First-principles data

Task: estimate the PET-OMAD-S (machine-learned potential) result for a neutral N vacancy (site 2 of 3) in TaNb4N5 (P-6m2) (40-atom cell, from the pure elements).
Answer: E_form 3.72 eV

Task: estimate the PBEsol+D3(BJ) result for a neutral Pb interstitial (Pb(i)) in KPb2 (No. 227) (K-rich limit, 24-atom supercell) (remark: doubtful).
Answer: E_form 1.95 eV

Q: What does GGA-PBE give for a neutral Mg-on-Cd antisite in Mg2CdZnO4 (P4mm) (32-atom cell, from the pure elements)?
A: The E_form is -3.85 eV.

Q: What does optB88-vdW give for a neutral vacancy on the S sublattice (V(S)) (site 2 of 4) in ordered W0.25Mo0.75S2 (No. 25) (24-atom supercell, referenced to the pure elements) (remark: doubtful: it includes the strain energy of another functional's geometry)?
A: The E_form is 3.13 eV.

Task: estimate the PET-OMat-S (machine-learned potential) result for a neutral vacancy on the Ga sublattice (V(Ga)) in B2 GaRu (Ru-rich limit, 32-atom supercell).
Answer: E_form 2.42 eV

Q: What does AM05 give for a neutral vacancy on the Sn sublattice (V(Sn)) (site 2 of 5) in ordered Si0.5Sn0.5 (No. 8) (Si-rich limit, 30-atom supercell) (remark: doubtful: it includes the strain energy of another functional's geometry)?
A: The E_form is 1.98 eV.

Task: estimate the PBE+D3(BJ) result for a neutral Ta interstitial (Ta(i)) in ordered Ta0.25Nb0.75Se2 (No. 156) (36-atom supercell, referenced to the pure elements).
Answer: E_form -0.90 eV

Q: What does GGA-PBE give for a neutral F interstitial in HfTiSi2O8 (Cmmm) (24-atom cell, from the pure elements)?
A: The E_form is 1.33 eV.

Task: estimate the GGA-PBEsol result for a neutral Si interstitial (Si(i)) in ordered Ge0.6Si0.4 (No. 166) (Ge-rich limit, 30-atom supercell).
Answer: E_form 2.97 eV

Q: What does SevenNet-0 (machine-learned potential) give for a neutral vacancy on the N sublattice (V(N)) (site 1 of 6) in ordered Hf0.5Zr0.5N (No. 6) (24-atom supercell, referenced to the pure elements)?
A: The E_form is 3.17 eV.

Q: What does PET-MAD-S 1.6 (machine-learned potential) give for a neutral Nb interstitial in Nb2W2S7Se (P3m1) (36-atom cell, from the pure elements) (remark: doubtful: it includes the strain energy of another functional's geometry)?
A: The E_form is 0.98 eV.

Task: estimate the r²SCAN result for a neutral vacancy on the Si sublattice (V(Si)) in γ-Co2O4Si (28-atom supercell, referenced to the pure elements) (remark: doubtful: it includes the strain energy of another functional's geometry).
Answer: E_form 9.10 eV

Q: What does rVV10 give for a neutral P antisite on the Te site (P(Te)) in a sheet of FePTe3 (30-atom supercell, referenced to the pure elements) (remark: doubtful: it includes the strain energy of another functional's geometry)?
A: The E_form is -0.09 eV.

Q: What does DFT-LDA give for a neutral vacancy on the N sublattice (V(N)) (site 2 of 4) in ordered Zr0.5Ti0.5N (No. 65) (32-atom supercell, referenced to the pure elements) (remark: doubtful: it includes the strain energy of another functional's geometry)?
A: The E_form is 3.57 eV.

Q: What does GGA-PBE give for a neutral interstitial H atom (H(i)) in Si2TaTi (No. 166) (28-atom supercell, referenced to the pure elements)?
A: The E_form is 0.97 eV.

Task: estimate the SevenNet-l3i5 (machine-learned potential) result for a neutral N antisite on the Br site (N(Br)) in BrHfN (No. 59) (24-atom supercell, referenced to the pure elements) (remark: doubtful: it includes the strain energy of another functional's geometry).
Answer: E_form 4.48 eV